Q: What does r²SCAN give for solute Ga atoms in titanium diboride (TiB2) (P6/mmm) (chemical-potential range limited by precipitation of the pure elements or by vacancies forming spontaneously, without other compounds as competing phases) (remark: not checked against measurements; may not be converged with the cell's size; this route is in doubt)?
A: The Ti-rich equilibrium activation enthalpy of interstitial diffusion, with its most stable site as the zero of energy is 9.89 eV and the B-rich equilibrium activation enthalpy of interstitial diffusion, with its most stable site as the zero of energy is 10.09 eV.

Task: estimate the RPBE on r2SCAN geometries result for dissolved Ga in ZrSi2 (Cmcm) (rich limits set by the pure elements or spontaneous vacancies, ignoring other compounds) (remark: not checked against measurements).
Answer: Zr-rich equilibrium activation enthalpy of interstitial diffusion, with its most stable site as the zero of energy 4.65 eV and Si-rich equilibrium activation enthalpy of interstitial diffusion, with its most stable site as the zero of energy 3.82 eV

Q: What does optB86b-vdW on r2SCAN geometries give for solute In atoms in vanadium nitride (VN) (P-6m2) (chemical-potential range limited by precipitation of the pure elements or by vacancies forming spontaneously, without other compounds as competing phases) (remark: not checked against measurements; a structure wasn't relaxed in its final electronic state)?
A: The V-rich equilibrium activation enthalpy of interstitial diffusion, with its most stable site as the zero of energy is 10.59 eV and the N-rich equilibrium activation enthalpy of interstitial diffusion, with its most stable site as the zero of energy is 13.33 eV.

Task: estimate the PBEsol on r2SCAN geometries result for solute V atoms in trimolybdenum silicide (Mo3Si) (Pm-3n) (chemical-potential range limited by precipitation of the pure elements or by vacancies forming spontaneously, without other compounds as competing phases) (remark: not checked against measurements).
Answer: Mo-rich equilibrium activation enthalpy of interstitial diffusion, with its most stable site as the zero of energy 7.42 eV and Si-rich equilibrium activation enthalpy of interstitial diffusion, with its most stable site as the zero of energy 7.91 eV

Q: What does PBEsol on r2SCAN geometries give for solute V atoms in trinickel silicide (Ni3Si) (Pm-3m) (chemical-potential range limited by precipitation of the pure elements or by vacancies forming spontaneously, without other compounds as competing phases) (remark: not checked against measurements)?
A: The Ni-rich equilibrium activation enthalpy of interstitial diffusion, with its most stable site as the zero of energy is 5.87 eV and the Si-rich equilibrium activation enthalpy of interstitial diffusion, with its most stable site as the zero of energy is 4.89 eV.

Q: What does RPBE on r2SCAN geometries give for solute Zn atoms in nickel disilicide (NiSi2) (Fm-3m) (chemical-potential range limited by precipitation of the pure elements or by vacancies forming spontaneously, without other compounds as competing phases) (remark: not checked against measurements)?
A: The Ni-rich equilibrium activation enthalpy of interstitial diffusion, with its most stable site as the zero of energy is 4.98 eV and the Si-rich equilibrium activation enthalpy of interstitial diffusion, with its most stable site as the zero of energy is 4.51 eV.

Task: estimate the r²SCAN result for solute Pd atoms in titanium monosilicide (TiSi) (Pnma) (chemical-potential range limited by precipitation of the pure elements or by vacancies forming spontaneously, without other compounds as competing phases) (remark: not checked against measurements).
Answer: Ti-rich equilibrium activation enthalpy of interstitial diffusion, with its most stable site as the zero of energy 5.14 eV and Si-rich equilibrium activation enthalpy of interstitial diffusion, with its most stable site as the zero of energy 4.33 eV

Task: estimate the RPBE on r2SCAN geometries result for solute Ir atoms in tungsten disilicide (WSi2) (I4/mmm) (chemical-potential range limited by precipitation of the pure elements or by vacancies forming spontaneously, without other compounds as competing phases) (remark: not checked against measurements; may not be converged with the cell's size; this route is in doubt).
Answer: W-rich equilibrium activation enthalpy of interstitial diffusion, with its most stable site as the zero of energy 6.37 eV and Si-rich equilibrium activation enthalpy of interstitial diffusion, with its most stable site as the zero of energy 7.28 eV

Q: What does PBEsol on r2SCAN geometries give for solute Pt atoms in rhodium silicide (RhSi) (Pnma) (chemical-potential range limited by precipitation of the pure elements or by vacancies forming spontaneously, without other compounds as competing phases) (remark: not checked against measurements)?
A: The Rh-rich equilibrium activation enthalpy of interstitial diffusion, with its most stable site as the zero of energy is 3.45 eV and the Si-rich equilibrium activation enthalpy of interstitial diffusion, with its most stable site as the zero of energy is 5.22 eV.

Task: estimate the optB86b-vdW on r2SCAN geometries result for dissolved Zn in Ta (Im-3m) (remark: the same calculation in r2SCAN missed its lab check).
Answer: equilibrium activation energy for diffusion by the interstitial mechanism, relative to its most stable site 3.78 eV

Task: estimate the optB86b-vdW on r2SCAN geometries result for solute Os atoms in zirconium diboride (ZrB2) (P6/mmm) (chemical-potential range limited by precipitation of the pure elements or by vacancies forming spontaneously, without other compounds as competing phases) (remark: not checked against measurements; may not be converged with the cell's size; this route is in doubt).
Answer: Zr-rich equilibrium activation enthalpy of interstitial diffusion, with its most stable site as the zero of energy 7.67 eV and B-rich equilibrium activation enthalpy of interstitial diffusion, with its most stable site as the zero of energy 10.60 eV

Task: estimate the PBEsol on r2SCAN geometries result for solute Sn atoms in niobium nitride (NbN) (P-6m2) (chemical-potential range limited by precipitation of the pure elements or by vacancies forming spontaneously, without other compounds as competing phases) (remark: not checked against measurements).
Answer: Nb-rich equilibrium activation enthalpy of interstitial diffusion, with its most stable site as the zero of energy 11.95 eV and N-rich equilibrium activation enthalpy of interstitial diffusion, with its most stable site as the zero of energy 14.61 eV

Task: estimate the r²SCAN result for solute Ta atoms in titanium disilicide (TiSi2) (Cmcm) (chemical-potential range limited by precipitation of the pure elements or by vacancies forming spontaneously, without other compounds as competing phases) (remark: not checked against measurements).
Answer: Ti-rich equilibrium activation enthalpy of interstitial diffusion, with its most stable site as the zero of energy 6.18 eV and Si-rich equilibrium activation enthalpy of interstitial diffusion, with its most stable site as the zero of energy 7.56 eV

Task: estimate the RPBE on r2SCAN geometries result for solute Mg atoms in zirconium carbide (ZrC) (Fm-3m) (chemical-potential range limited by precipitation of the pure elements or by vacancies forming spontaneously, without other compounds as competing phases) (remark: not checked against measurements).
Answer: Zr-rich equilibrium activation enthalpy of interstitial diffusion, with its most stable site as the zero of energy 4.85 eV and C-rich equilibrium activation enthalpy of interstitial diffusion, with its most stable site as the zero of energy 5.72 eV

Q: What does PBEsol on r2SCAN geometries give for solute Pt atoms in Nb4N3 (I4/mmm) (chemical-potential range limited by precipitation of the pure elements or by vacancies forming spontaneously, without other compounds as competing phases) (remark: not checked against measurements)?
A: The Nb-rich equilibrium activation enthalpy of interstitial diffusion, with its most stable site as the zero of energy is 4.19 eV and the N-rich equilibrium activation enthalpy of interstitial diffusion, with its most stable site as the zero of energy is 6.23 eV.

Q: What does PBEsol on r2SCAN geometries give for solute Cd atoms in molybdenum disilicide (MoSi2) (I4/mmm) (chemical-potential range limited by precipitation of the pure elements or by vacancies forming spontaneously, without other compounds as competing phases) (remark: not checked against measurements; may not be converged with the cell's size; a lower, disordered structure isn't counted; this route is in doubt)?
A: The Mo-rich equilibrium activation enthalpy of interstitial diffusion, with its most stable site as the zero of energy is 6.46 eV and the Si-rich equilibrium activation enthalpy of interstitial diffusion, with its most stable site as the zero of energy is 5.56 eV.